Computed values

P substituting for Si near the interface of HfO<sub>2</sub>/SiO<sub>2</sub> on Si<sub>0.75</sub>Ge<sub>0.25</sub>(001) pseudomorphically strained to Si, 2.1 Å deep in Si<sub>0.75</sub>Ge<sub>0.25</sub>, from interface 1 at its top (001) face bordering SiO<sub>2</sub>
functional: HISS
remark: one site in one model; includes a wider rearrangement of the stack; the same calculation in HSE06 missed its lab check
(+1/0) charge transition level above the VBM of Si<sub>0.75</sub>Ge<sub>0.25</sub>: 0.66 eV

gas-phase reaction Al(CH3CH(CH3)O)(CH3)2 + SiH3OH → Al(OSiH3)(CH3)2 + CH3CH(CH3)OH, second reactant: a molecular model of a lone silanol, in its smallest model; surface modeled: silica
functional: ωB97X-D3(BJ)
reaction entropy ΔS<sub>r</sub> (298 K, 1 bar): 9.8 J/(mol K)

β-Si3N4 (space group P63/m), Cd on Si's site, charge 0, spin 1, about Cs symmetry, nucleus: N with 2 Si at 1.64 to 1.66 Å and 1 Cd at 2.03 Å, 3.41 Å from the atom with the most spin, mean of 2 alike
functional: HSE06
principal component of A(¹⁴N) with the smallest absolute value: -0.01 MHz
¹⁴N principal hyperfine coupling constant (middle by magnitude): 0.21 MHz
largest-magnitude principal value of the ¹⁴N hyperfine tensor: 4.01 MHz
core-polarization correction to the ¹⁴N Fermi-contact hyperfine coupling: -1.33 MHz

gaseous CaH2, name: calcium dihydride
functional: G0W0@ωB97X-D3(BJ)//ωB97X-D3(BJ)
binding energy of the occupied level numbered 1 from the HOMO, degenerate sets counted once: 8.3 eV

(110)-oriented molybdenum with 3.6 × 10¹⁴ nitrogen atoms/cm² added to its bare surface, recoil ejection of N from the surface, outward normal impulse on an outermost nitrogen atom bound to the surface via 3 molybdenum neighbors, recoil energy 7.295 eV, one trajectory in a 0.84 nm² simulation cell at 0 K
functional: r2SCAN molecular dynamics
surface-normal KE of N (t = 5.59 fs): 5.52 eV
surface-normal KE of N (t = 12.78 fs): 2.52 eV
surface-normal KE of N (t = 24.02 fs): 1.01 eV
surface-normal KE of N (t = 40.22 fs): 0.49 eV
surface-normal KE of N (t = 59.87 fs): 0.33 eV

pristine Al(111), band of the skeletal bend at CH bonded to two C and Ru (mixed with the bend of CH bonded to two C and Ru; skeletal bend at Ru bonded to four Al and five C; the higher in wavenumber of 2 such; 2 modes per cell) at the reacting site after the step RuCp2 → Ru(C5H5)* + C5H5*, supercell cross-section 1.1 nm²
functional: r2SCAN+rVV10
remark: the product may have lower forms
relative weight of the specified vibration in the band: 52 %

In-on-Hf substitutional defect near the amorphous HfO<sub>2</sub>/amorphous InGa<sub>3</sub>Zn<sub>2</sub>O<sub>8</sub> heterointerface, 1.5 Å into amorphous HfO<sub>2</sub> from interface 1, site bonded to 5 O, E<sub>F</sub> at the VBM of amorphous InGa<sub>3</sub>Zn<sub>2</sub>O<sub>8</sub>, vs tetragonal In and hcp Hf
functional: HISS
remark: one site in one model; a hybrid's energy for a metal is a doubtful reference; not checked against measurements
formation energy of the defect with charge q = 0: 8.51 eV
formation energy of the defect with charge q = -1: 9.61 eV

aqueous cleavage of the Si-N bond of SiCl(OH)2-NHSiH3 (a cluster model of nitride with leftover Cl) by H2F3⁻, 3 extra explicit H2O, [etchant] = 1 M, associative pathway
functional: r2SCAN-D4/SMD//B3LYP-D4
remark: this method missed its lab check; ωB97M-V's Si-N barriers are far below those from measured etch rates
Δ‡G at 25 °C (greatest increase from the reactants or any preceding local minimum): 29.3 kJ/mol
log10 of the pseudo-first-order Eyring rate constant per bond in s⁻¹ at 25 °C and 1 mol/L etchant: 7.7

zinc-blende InP, carbon substitutional on phosphorus adjacent to a carbon substitutional on phosphorus, charge-state-specific ground-state geometry
functional: r2SCAN
remark: the pair may not be bound
defect relaxation volume in charge state -2 at E<sub>F</sub> = E<sub>VBM</sub>: -43.1 Å3
relaxation volume at charge -2, Fermi level at the bottom of the conduction band: -70.5 Å3
minimum dE_f/dε over defect orientations for biaxial tensile strain in the (001) plane, q = -2, E<sub>F</sub> at the VBM: 162 meV/%
maximum dE_f/dε over defect orientations for biaxial tensile strain in the (001) plane, q = -2, E<sub>F</sub> at the VBM: 177 meV/%
lowest slope of formation energy vs. tensile strain among defect orientations, uniaxial stress along [110], charge -2, Fermi level at the valence band maximum: 80 meV/%
maximum strain derivative of the defect formation energy over orientations, uniaxial tension along [110], charge state -2, Fermi level at the VBM: 96 meV/%

diamond-cubic Ge, substitutional nitrogen atom adjacent to a substitutional aluminum atom, at the measured lattice, charge -1, spin 1/2, about Cs symmetry, nucleus: Ge with 4 Ge at 2.45 Å, 4.06 Å from the atom with the most spin
functional: PBEsol on HSE06 geometries
remark: this charge is never the stable one
spin density integrated over the atom's Voronoi cell: 0.028 electrons

antipolar Pbca-Hf<sub>0.5</sub>Zr<sub>0.5</sub>O<sub>2</sub> with 3.12% of the host cations replaced by germanium and 3.12% by cerium, zero external stress, random alloy modelled by one Hf<sub>15</sub>Zr<sub>15</sub>GeCeO<sub>64</sub> SQS
functional: r2SCAN+rVV10
remark: not checked against measurements
shortest pseudocubic lattice parameter: 5.021 Å
pseudocubic lattice parameter b<sub>pc</sub>, with a<sub>pc</sub> ≤ b<sub>pc</sub> ≤ c<sub>pc</sub>: 5.071 Å
longest pseudocubic lattice constant: 5.236 Å

amorphous In-Zn oxide (In:Zn = 1:2), Zn atom (with a share of the trapped electrons; neighbours O at 1.92, 1.98 and 2.34 Å; nearest metal Zn at 2.51 Å; 1.62 Å from the defect) at an O vacancy (charge 0; the missing O was bonded to 2 In and 2 Zn; nearest metals Zn at 1.5 Å, Zn at 1.6 Å, In at 2.3 Å, In at 2.6 Å and Zn at 2.9 Å)
functional: r2SCAN ΔSCF
remark: not checked against measurements; a learned potential made the glass
zinc 2p core-level binding energy minus its mean value in the film without defects: 0.13 eV